{"compound": "Pca2_1 HfO2 (101) slab in vacuum (8 cation layers)", "system": "polar axis [001], NH occupying surface O sites at a coverage of 1 per 36 Å² on each face", "method": "PBEsol on r2SCAN+rVV10 geometries", "remark": "not checked against measurements; it may have no barrier to the lower form; sensitive to the arrangement of H; only metastable", "vacuum level step across the film (positive-polarization side minus negative-polarization side) [eV]": -1.73}
{"compound": "Pca2_1 Hf0.5Zr0.5O2 (111) slab in vacuum (5 cation layers)", "system": "3 H2O adsorbed for every 45 Å² of each face, alternately stacked Hf and Zr planes, polar direction parallel to c", "method": "PBEsol on r2SCAN+rVV10 geometries", "remark": "not checked against measurements; sensitive to the arrangement of H", "vacuum level step across the film (positive-polarization side minus negative-polarization side) [eV]": -1.62}
{"compound": "Pca2_1 ZrO2 (111) slab in vacuum (8 cation layers)", "system": "polar c axis, OH⁻ groups added to the positive face and H⁺ ions to the negative face, 1 of each per 46 Å² surface cell", "method": "PBEsol on r2SCAN+rVV10 geometries", "remark": "not checked against measurements; sensitive to the arrangement of H", "vacuum level step across the film (positive-polarization side minus negative-polarization side) [eV]": 0.49}
{"compound": "free-standing wz-ZnO(0001) (bulk space group P6_3mc, thickness of 3 cation layers)", "system": "(2×2) cell, OH⁻(ads) on the (+) face, H⁺(ads) on the (−) face, 2 of each per 36 Å²", "method": "r2SCAN on r2SCAN+rVV10 geometries", "remark": "not checked against measurements; sensitive to the arrangement of H", "vacuum level step across the film (positive-polarization side minus negative-polarization side) [eV]": -0.83}
{"compound": "a free-standing (0001) film of 6 cation layers cut from wurtzite (P63mc) GaN", "system": "2×2 cell, with 3 × (Cl⁻ added on the positive face and H⁺ added on the negative face) per 35 Å² cell", "method": "r2SCAN+rVV10", "remark": "not checked against measurements; sensitive to the arrangement of H", "vacuum level step across the film (positive-polarization side minus negative-polarization side) [eV]": 3.70}
{"compound": "free-standing wz-AlN(0001) (bulk space group P6_3mc, thickness of 2 cation layers)", "system": "2×2 cell, with 3 × (OH⁻ added on the positive face and H⁺ added on the negative face) per 33 Å² cell, faces named by its polarization as cut", "method": "r2SCAN+rVV10", "remark": "not checked against measurements; the film left that phase as it relaxed, and what it became depends on the search; the phase may yet survive in DFT; sensitive to the arrangement of H", "vacuum level step across the film (positive-polarization side minus negative-polarization side) [eV]": 0.60}